| crystal | case | method | stretched Mo-N bond length in the TS geometry (bond breaking) [angstrom] | rigid-slab imaginary frequency at the first-order saddle point, given as a positive number [cm-1] | net QTAIM charge on the adsorbate in the transition state [e] | zero-point energy correction to the forward activation energy [eV] |
|---|---|---|---|---|---|---|
| Mo((CH3)3CN)2(N(CH3)2)2* dissociating to Mo((CH3)3CN)2(N(CH3)2)* + N(CH3)2* on Mo(110) with θ(Al) = 14.3 nm⁻² | surface cell area 1.75 nm² | rev-vdW-DF2 | 2.98 | 141 | -2.55 | -0.03 |
| Mo(N(CH3)2)2(ads) → Mo(N(CH3)2)(ads) + N(CH3)2(ads) on Mo5Si3(110), Si termination | - | rev-vdW-DF2 | 3.44 | 62 | -0.50 | -0.02 |